an S vacancy with added 2 F near the interface of amorphous SiO2 on monolayer MoS2 (1L-MoS<sub>2</sub> side of interface 1, defect-interface separation 1.5 Å) was studied in HSE06+D3(BJ) (remark: one site in one model; the defect moves or rebonds away from this site), where its net spin magnetic moment in charge state -1 equals 1 Bohr magnetons and its Hirshfeld spin on the main spin-bearing atom, Mo, q = -1 equals 0.79 Bohr magnetons.
C on Si's site near the interface of SiO2 on the polar faces of 4H-SiC (3.8 Å into the 4H-SiC from interface 2, the C face, (000-1), of 4H-SiC against SiO2, at a site bonded to 4 C) was studied in HSE06 hybrid DFT (remark: one site in one model; its depth differs with its charge), where its net spin magnetic moment in charge state +1 equals 1 Bohr magnetons, its d(C–C), shortest bond of the C atom, q = +1 equals 1.524 angstrom, its partial charge of the carbon atom from intrinsic atomic orbitals, charge state +1 equals -0.74 e and its Hirshfeld spin on the main spin-bearing atom, C, q = +1 equals 0.53 Bohr magnetons.
Within HSE06 hybrid DFT, interstitial H near the interface of HfO2/SiO2 on Si0.5Ge0.5(001) strained to Si (6.7 Å into the Si0.5Ge0.5 from interface 1, the upper (001) face of Si0.5Ge0.5 against SiO2, bonded to 1 Ge + 1 Si at charge +1, bonded to 1 Si at charge -1) (remark: one site in one model) is found to have a net spin magnetic moment in charge state -1 of 0.00 Bohr magnetons, a shortest bond distance from the H atom, to a neighbouring Si, charge state -1 of 1.626 angstrom and a partial charge of the hydrogen atom from intrinsic atomic orbitals, charge state -1 of -0.22 e.
Within HSE06 hybrid DFT, O vacancy with 2 added H atoms near the monoclinic HfO<sub>2</sub>(001)/amorphous SiO<sub>2</sub> interface (1.5 Å from interface 1, on the monoclinic HfO<sub>2</sub> side) (remark: one site in one model) is found to have a net spin magnetic moment in charge state -2 of 0.00 Bohr magnetons.
near-interface oxygen vacancy in a-Al<sub>2</sub>O<sub>3</sub>/a-InGaZnO<sub>4</sub> (5.1 Å from interface 2 in a-Al<sub>2</sub>O<sub>3</sub>, coordinated by 3 Al) was studied in HSE06 hybrid DFT (remark: one site in one model), where its net spin magnetic moment in charge state +1 equals 1 Bohr magnetons, its minimum aluminum–aluminum separation across the vacancy in the +1 charge state equals 2.84 angstrom and its Hirshfeld spin on the main spin-bearing atom, Al, q = +1 equals 0.38 Bohr magnetons.
an O dangling bond (backed by one Si) near the interface of SiO2 on Si0.5Ge0.5(001) strained to Si (5.5 Å into the a-SiO<sub>2</sub> from interface 1) was studied in HSE06 hybrid DFT (remark: one site in one model), where its net spin magnetic moment in charge state -1 equals 0.00 Bohr magnetons, its shortest bond distance from the O atom, to a neighbouring Si, charge state -1 equals 1.532 angstrom and its partial charge of the oxygen atom from intrinsic atomic orbitals, charge state -1 equals -1.06 e.
Within HSE06 hybrid DFT, a Si vacancy with added 2 H near the interface of Si3N4 on Si(001) (3.8 Å deep in Si, measured from interface 1) (remark: one site in one model) is found to have a net spin magnetic moment in charge state +1 of 1 Bohr magnetons and a Hirshfeld spin on the main spin-bearing atom, Si, q = +1 of 0.50 Bohr magnetons.
an Al2=O• dangling bond near the a-Al<sub>2</sub>O<sub>3</sub>/1L MoS<sub>2</sub> interface (1.7 Å into the a-Al<sub>2</sub>O<sub>3</sub> from interface 1) was studied in HSE06+D3(BJ) (remark: one site in one model), where its net spin magnetic moment in charge state -1 equals 0.00 Bohr magnetons, its shortest bond distance from the O atom, to a neighbouring Al, charge state -1 equals 1.704 angstrom and its partial charge of the oxygen atom from intrinsic atomic orbitals, charge state -1 equals -0.97 e.